Compound, Space group, Case, Functional, Result, lab value
hcp Pt, P63/mmc, -, SCAN+rVV10, computed band gap 0.00 eV, "Pt (Fm-3m): band gap = 0 eV (a metal, no gap)"
orthorhombic Ga2CaSe2Te2, "Cccm, orthorhombic", +2.4% biaxial strain in the (001) plane, PBEsol, harmonic mean of the directional hole effective masses 0.539 m_e; total energy per atom referenced to zero strain 7.739 meV/atom; half-trace of the in-plane stress tensor (compression negative) 1.804 GPa, -
tetragonal Al4Cu3La2Mg, "P-4m2, tetragonal", -3.6% biaxial strain in the (100) plane, HSE06, computed band gap 0.00 eV, -
orthorhombic Pb2Si2CGe3, "Cmm2, orthorhombic", -, r2SCAN+rVV10, DOS within ~0.2 eV of EF 0.345 states/eV per atom, -